Calculated properties

When TaNi (space group P4/mmm, no. 123) is calculated with r²SCAN, the density of states within about 0.4 eV of the Fermi level is 0.894 states/eV per atom.

When Ba2Au5Ag5 (space group Pmmm, no. 47) is calculated with r²SCAN, the density of states within about 0.4 eV of the Fermi level is 0.368 states/eV per atom.

When a neutral Ta vacancy defect (Va(Ta)) in TaNb4VN6 (space group R3, no. 146) (48-atom simulation cell) is calculated with HSE, the density of states within about 0.4 eV of the Fermi level is 0.177 states/eV per atom.

When CdSn4Te5 (space group I4/mmm) is calculated with WC, the density of states within about 0.4 eV of the Fermi level is 0.146 states/eV per atom.

We ran HSE on Cl-site Br (Br(Cl)) in KCuFCl2 (space group I4/mcm, no. 140) (1/12 substitution) and found that its density of states within about 0.4 eV of the Fermi level is 0.152 states/eV per atom.

When Sr3NbTi2O9 (space group P-3m1, no. 164) is calculated with OFR2, the density of states within about 0.4 eV of the Fermi level is 0.189 states/eV per atom.

When ordered Ag3In0.5Al0.5 (space group R-3, no. 148) is calculated with HISS, the density of states within about 0.4 eV of the Fermi level is 0.228 states/eV per atom.

When MgIn2Ga2 (space group P4/mbm, no. 127) is calculated with TM, the density of states within about 0.4 eV of the Fermi level is 0.446 states/eV per atom.

We ran HSEsol on Ni-site Li (Li(Ni)) (next to 4 Ni and 8 Pt) in CrPt4Ni3 (space group C2/m, no. 12) (1/12 substitution) and found that its density of states within about 0.4 eV of the Fermi level is 0.312 states/eV per atom, its spin polarisation near the Fermi level is -17.38 %, its net spin moment of the cell is 28.08 μB and its largest spin moment on one atom is 3.144 μB.

When Mo2GaC MAX phase is calculated with LDA, the density of states within about 0.4 eV of the Fermi level is 0.595 states/eV per atom.

When Ti2Co4Al3 (space group P-3m1, no. 164) is calculated with HSE, the density of states within about 0.4 eV of the Fermi level is 0.290 states/eV per atom, the spin polarisation near the Fermi level is 42.32 % and the largest spin moment on one atom is 1.615 μB.

When a neutral B vacancy defect (v(B)) in CaPt6B2 (space group P-31m, no. 162) (27-atom simulation cell) is calculated with rMS-RPBEl, the density of states within about 0.4 eV of the Fermi level is 0.360 states/eV per atom.